First-principles data

Task: estimate the PBEsol on HSE06 geometries result for an Ag_Hf center in ordered Hf0.5Zr0.5O2 [Pc, monoclinic] (polar orthorhombic phase, Hf and Zr in alternate (001) planes, charge -2, spin 1/2, about C1 symmetry, nucleus: Zr with 7 O at 2.05 to 2.24 Å, 3.44 Å from the atom with the most spin) (remark: hardly checked against measurements for such a metal; the isotropic part is numerically unsure by about 3 MHz; the isotropic part lacks core polarization).
Answer: isotropic ⁹¹Zr HFCC 3.28 MHz

Task: estimate the DD-PBE0 on HSE06 geometries result for Nb on Zr's site in monoclinic ZrO2 [P21/c] (charge -1, spin 1, about C1 symmetry, nucleus: Zr with 7 O at 2.07 to 2.26 Å, 3.43 Å from the atom with the most spin) (remark: hardly checked against measurements for such a metal; the isotropic part is numerically unsure by about 3 MHz; the isotropic part lacks core polarization).
Answer: isotropic ⁹¹Zr HFCC -3.40 MHz